Calculated properties

Task: estimate the DFT (r2SCAN) result for BaPtGa4 (Cmcm).
Answer: Fermi-level density of states 0.33 per eV per atom